Within r2SCAN ΔSCF on r2SCAN+rVV10 geometries, a surface Co atom (bonded to 7 Si, and to Zn of the adsorbate; 0.6 Å below the adsorbate-free surface's top heavy atom; one of 2 alike) beside reacted ZnEt2 (split into C2H5Zn (on Co and Si) and C2H5 (on Si)) on bare CoSi$_{2}$(111) slab whose topmost trilayer is Si–Co–Si (coverage 0.91 per nm²) (remark: its lab check passed, but had no case like this; its calibration, in a metal, may not carry over; other products may be lower) is found to have a Co 2p3/2 binding energy (referenced to the Fermi level, calibrated to one measured line) of 778.26 eV.
A surface Co atom (bonded to 9 Co, and to As of the adsorbate; level with the adsorbate-free surface's top heavy atom; one of 2 alike) beside reacted AsH3 (split into As (on Co) and 3 × H (on Co)) on bare Co(0001) slab (coverage 1.19 per nm²) was studied in PBEsol ΔSCF on r2SCAN+rVV10 geometries (remark: its lab check passed, but had no case like this; its calibration, in a metal, may not carry over; other products may be lower; about the mean of a spin-split line), where its Co 2p3/2 binding energy (referenced to the Fermi level, calibrated to one measured line) equals 778.26 eV.